Calculated properties

When the (110) surface of ZnO in F-43m is calculated with r2SCAN, the E_surf is 1.1 J/m².
When the (120) surface plane of orthorhombic CuMg2GaS4 in Pmn21, No. 31 is calculated with r2SCAN+rVV10, the E_surf is 0.7 J/m².